* orthorhombic K$_{4}$Zn$_{2}$SnSi (Amm2, No. 38): r2SCAN ΔE$_{hull}$ 0.0 meV per atom, crystal binding energy relative to isolated atoms 1.96 eV per atom, theoretical density 2.72 g/cm^3, formation energy with SOC -0.175 eV per atom
* cubic ScCrNi$_{4}$ (F-43m, No. 216): r2SCAN D(E$_{F}$) 0.78 per eV per atom
* monoclinic KNa$_{4}$H$_{5}$ (C2/m, No. 12): r2SCAN energy spacing of the two uppermost valence bands 0.04 eV
* rhombohedral GdBiO$_{3}$ (R-3, No. 148): r2SCAN shear modulus G 36.4 GPa, tensile modulus 93.9 GPa, lateral contraction ratio ν 0.29, theoretical density 8.66 g/cm^3, bulk modulus 65.9 GPa, universal anisotropy 1.2
* monoclinic Y$_{7}$ScO$_{12}$ (C2/c, No. 15): r2SCAN conduction-band effective mass at 5° from the normal to the (001) plane 0.65 m0, electron effective mass along [010] 0.66 m0, effective mass m$_{n}$* for electrons 5° away from the a axis 0.69 m0
* orthorhombic Cu$_{2}$F$_{3}$ (Imm2, No. 44): r2SCAN+U volume 12 Å³/atom
* monoclinic Mg$_{2}$Ag$_{2}$Au$_{3}$ (C2/m, No. 12): r2SCAN Bader volume averaged over Mg sites 6.0 Å³, Bader volume averaged over Ag sites 19.8 Å³, Bader volume averaged over Au sites 23.5 Å³
* HfCo2Ga5 (I4/mmm): r2SCAN formation energy -0.3 eV per atom
* monoclinic Ba$_{12}$RhAu$_{5}$ (C2/m, No. 12): r2SCAN+rVV10 principal component of the electric field gradient at the rhodium site -0.45 ×10²¹ V/m², asymmetry parameter of the electric field gradient at Rh 0.04
* orthorhombic Ba$_{2}$PdBi$_{3}$ (Pmm2, No. 25): r2SCAN+rVV10 plasma energy ħω_p 2.54 eV, v$_{F}$,rms 4.92 ×10⁵ m/s, ρλ 38.0 ×10⁻¹⁶ Ω m², lowest Drude plasma frequency 2.17 eV, ω$_{p}$,max 2.84 eV, resistivity × MFP along the best axis 31.8 ×10⁻¹⁶ Ω m²
* triclinic PbC$_{4}$NH$_{5}$S$_{2}$ (P-1, No. 2): r2SCAN shifted to the HSE06 gap long-wavelength limit of the optical refractive index n$_{∞}$ 2.17, optical dielectric constant 4.72, refractive index at a wavelength of 589 nm 2.31, Δn(λ → ∞) 0.306, birefringence Δn at 589 nm 0.386, Abbe number V$_{d}$ 9.7
* monoclinic Sr$_{2}$NiWO$_{6}$ (C2/m, No. 12): r2SCAN+U Bader volume averaged over Sr sites 15.7 Å³, Bader volume averaged over Ni sites 8.5 Å³, Bader volume averaged over W sites 8.3 Å³, Bader volume averaged over O sites 12.5 Å³